{"formula": "layered hexagonal GaN co-doped with 8.33 cat% Zn and 8.33 cat% Zr, held flat", "case": "0% biaxial strain relative to the wurtzite phase's (0001) plane, one Ga40Zn4Zr4N48 SQS cell", "xc": "r2SCAN+rVV10", "effective CN of N": 3.1, "average bond length l_av of N [Å]": 1.875}
{"formula": "layered hexagonal AlN co-doped with 16.7 cat% Ca and 16.7 cat% Zr, held flat", "case": "+1% biaxial strain relative to the wurtzite phase's (0001) plane, one Al32Ca8Zr8N48 SQS cell", "xc": "r2SCAN+rVV10", "effective CN of N": 3.4, "average bond length l_av of N [Å]": 1.928}
{"formula": "layered hexagonal GaN co-doped with 4.17 cat% Mg and 4.17 cat% Sn, held flat", "case": "σ = 0, single SQS configuration, Ga44Mg2Sn2N48", "xc": "r2SCAN+rVV10", "effective CN of N": 3.6, "average bond length l_av of N [Å]": 1.950}
{"formula": "planar-constrained layered hexagonal phase of Al0.67Sc0.33N with 8.33% of the cations replaced by Si and 8.33% of the anions by C", "case": "σ = 0, single SQS configuration, Al28Sc16Si4C4N44", "xc": "r2SCAN+rVV10", "effective CN of N": 4.3, "average bond length l_av of N [Å]": 1.998, "effective CN of C": 4.4, "average bond length l_av of C [Å]": 1.999}
{"formula": "rock salt GaN with Zn on 37.5% of the cation sites and Mo on 12.5% of the cation sites", "case": "stress-free, one quasi-random Ga24Zn18Mo6N48 cell", "xc": "r2SCAN+rVV10", "effective CN of N": 4.9, "average bond length l_av of N [Å]": 2.085}
{"formula": "zinc blende AlN with Li on 16.7% of the cation sites and Ta on 16.7% of the cation sites", "case": "stress-free, one quasi-random Al32Li8Ta8N48 cell", "xc": "r2SCAN+rVV10", "effective CN of N": 3.8, "average bond length l_av of N [Å]": 1.918}
{"formula": "magnesium and germanium co-doped GaN, rocksalt phase, at 4.17% and 4.17% of the cation sites, respectively", "case": "σ = 0, single SQS configuration, Ga44Mg2Ge2N48", "xc": "r2SCAN+rVV10", "effective CN of N": 5.9, "average bond length l_av of N [Å]": 2.103}